{"formula": "ZnCuZrMg", "sg": "No. 216", "xc": "HISS", "lowest optical phonon at the zone centre (negative if imaginary) [cm⁻¹]": 127.4}
{"formula": "TaWV2S8", "sg": "Pmm2", "case": "+2.4% biaxial strain in the (010) plane", "xc": "r2SCAN+D3(BJ)", "lowest optical phonon at the zone centre (negative if imaginary) [cm⁻¹]": 25.99}
{"formula": "Cu₈NiCo₃", "sg": "No. 164", "xc": "GGA-PBEsol", "lowest optical phonon at the zone centre (negative if imaginary) [cm⁻¹]": 108.2}
{"formula": "In₅As₄Sb", "sg": "No. 160", "xc": "PET-OMAD-S (machine-learned potential)", "lowest optical phonon at the zone centre (negative if imaginary) [cm⁻¹]": 27.47}
{"formula": "3R-silver gallium oxide", "case": "+4.5% shear strain between [11-20] and [0001]", "xc": "r²SCAN", "lowest optical phonon at the zone centre (negative if imaginary) [cm⁻¹]": 79.13}
{"formula": "lithium aluminum disulfide (LiAlS₂)", "sg": "No. 115", "xc": "GGA-PBEsol", "lowest optical phonon at the zone centre (negative if imaginary) [cm⁻¹]": 136.1, "mean electronic relative permittivity": 4.410, "long-wavelength refractive index (mean over directions)": 2.100, "birefringence (extraordinary less ordinary index)": -0.091}
{"formula": "GaIn₂Y₆P₃", "sg": "No. 12", "case": "+1% biaxial strain in the (010) plane", "xc": "PET-OMat-S (machine-learned potential)", "lowest optical phonon at the zone centre (negative if imaginary) [cm⁻¹]": 46.12}
{"formula": "Ni₂W", "sg": "No. 71", "xc": "HSE", "lowest optical phonon at the zone centre (negative if imaginary) [cm⁻¹]": 142.2}
{"formula": "B1 cesium fluoride", "case": "+1.6% uniaxial strain along [001]", "xc": "GGA-PBEsol", "lowest optical phonon at the zone centre (negative if imaginary) [cm⁻¹]": 97.75}
{"formula": "Al₄CdMgO₈", "sg": "No. 216", "xc": "PET-MAD-S 1.6 (machine-learned potential)", "lowest optical phonon at the zone centre (negative if imaginary) [cm⁻¹]": 164.9, "mean lattice thermal conductivity at 300 K [W/(m K)]": 11.01, "mean lattice thermal conductivity at 300 K with a single isotope of each element [W/(m K)]": 11.18}
{"formula": "ZnBe₃Se₄", "sg": "No. 215", "xc": "GGA-PBEsol", "lowest optical phonon at the zone centre (negative if imaginary) [cm⁻¹]": 102.2, "mean electronic relative permittivity": 6.407, "long-wavelength refractive index (mean over directions)": 2.531, "birefringence (extraordinary less ordinary index)": 0.000}
{"formula": "AgK₂Cs₃Sb₂", "sg": "No. 166", "case": "-3% biaxial strain in the (0001) plane", "xc": "GGA-PBEsol", "lowest optical phonon at the zone centre (negative if imaginary) [cm⁻¹]": 40.32}
{"formula": "vanadium(III) sulfide (V₂S₃)", "sg": "No. 167", "xc": "PET-MAD-S 1.6 (machine-learned potential)", "lowest optical phonon at the zone centre (negative if imaginary) [cm⁻¹]": 157.0}
{"formula": "ZrNiO₃", "sg": "No. 148", "case": "+0.5% biaxial strain in the (10-10) plane", "xc": "MACE-MPA-0 (machine-learned potential)", "lowest optical phonon at the zone centre (negative if imaginary) [cm⁻¹]": 151.3}
{"formula": "CuSn₃O₄", "sg": "No. 38", "xc": "DFT-LDA", "lowest optical phonon at the zone centre (negative if imaginary) [cm⁻¹]": 69.62}
{"formula": "Pt₂Mo₅Ti", "sg": "No. 115", "xc": "PET-OMat-S (machine-learned potential)", "lowest optical phonon at the zone centre (negative if imaginary) [cm⁻¹]": 79.37}
{"formula": "Pb₄Se₂STe", "sg": "No. 8", "case": "+2% uniaxial strain along [001], other dimensions held", "xc": "PET-MAD-S 1.6 (machine-learned potential)", "lowest optical phonon at the zone centre (negative if imaginary) [cm⁻¹]": 21.82}
{"formula": "Ba6PtAg", "sg": "Amm2", "case": "on the lattice of Ca6PtAg", "xc": "PET-OMat-S (machine-learned potential)", "lowest optical phonon at the zone centre (negative if imaginary) [cm⁻¹]": 42.36}
{"formula": "HfNb2MoO6", "sg": "R3", "xc": "r²SCAN", "lowest optical phonon at the zone centre (negative if imaginary) [cm⁻¹]": 64.96}
{"formula": "Sr2AgMg", "sg": "Amm2", "xc": "PET-OMAD-S (machine-learned potential)", "lowest optical phonon at the zone centre (negative if imaginary) [cm⁻¹]": 72.10}
{"formula": "PtS₂Cl₂", "sg": "No. 12", "xc": "rVV10", "lowest optical phonon at the zone centre (negative if imaginary) [cm⁻¹]": 95.37}
{"formula": "TaHfNbC₃", "sg": "No. 44", "xc": "GGA-PBEsol", "lowest optical phonon at the zone centre (negative if imaginary) [cm⁻¹]": 141.4, "electron-phonon coupling constant λ": 0.582, "electrons' mean free path at 300 K [nm]": 5.793}
{"formula": "MgGa2Ge2", "sg": "I4/mmm", "xc": "MACE-MPA-0 (machine-learned potential)", "lowest optical phonon at the zone centre (negative if imaginary) [cm⁻¹]": -44.00}
{"formula": "PtRu₂W", "sg": "No. 123", "xc": "GGA-PBEsol", "lowest optical phonon at the zone centre (negative if imaginary) [cm⁻¹]": 50.40, "resistivity from phonons at 300 K (in the basal plane) [μΩ cm]": 9.901, "resistivity from phonons at 300 K (along c) [μΩ cm]": 11.52, "electron-phonon coupling constant λ": 0.296, "electrons' mean free path at 300 K [nm]": 12.36}
{"formula": "Zn₄MgSTe₄", "sg": "No. 82", "xc": "GGA-PBEsol", "lowest optical phonon at the zone centre (negative if imaginary) [cm⁻¹]": 60.83, "mean electronic relative permittivity": 7.912, "long-wavelength refractive index (mean over directions)": 2.813, "birefringence (extraordinary less ordinary index)": -0.015}
{"formula": "Zn₄As₂IBr", "sg": "No. 82", "xc": "GGA-PBEsol", "lowest optical phonon at the zone centre (negative if imaginary) [cm⁻¹]": 38.15}
{"formula": "RhKTe₂", "sg": "No. 164", "xc": "MACE-MPA-0 (machine-learned potential)", "lowest optical phonon at the zone centre (negative if imaginary) [cm⁻¹]": 71.76}
{"formula": "H₄GeNCl₃", "sg": "No. 146", "xc": "PBEsol+D3(BJ)", "lowest optical phonon at the zone centre (negative if imaginary) [cm⁻¹]": 57.40}
{"formula": "RuNa₂Cl₆", "sg": "No. 148", "xc": "rVV10", "lowest optical phonon at the zone centre (negative if imaginary) [cm⁻¹]": 45.55}
{"formula": "MnPbF₆", "sg": "No. 148", "case": "on the lattice of PbReF6", "xc": "MACE-MPA-0 (machine-learned potential)", "remark": "doubtful", "lowest optical phonon at the zone centre (negative if imaginary) [cm⁻¹]": 48.52}
{"formula": "GaTi₂Ge₃", "sg": "No. 38", "case": "+0.8% biaxial strain in the (001) plane", "xc": "PET-OMAD-S (machine-learned potential)", "lowest optical phonon at the zone centre (negative if imaginary) [cm⁻¹]": 95.64}
{"formula": "HfZr2TiO8", "sg": "Pm", "case": "+1% biaxial strain in the (001) plane", "xc": "r²SCAN", "lowest optical phonon at the zone centre (negative if imaginary) [cm⁻¹]": -87.63, "mean electronic relative permittivity": 3.184, "long-wavelength refractive index (mean over directions)": 1.784}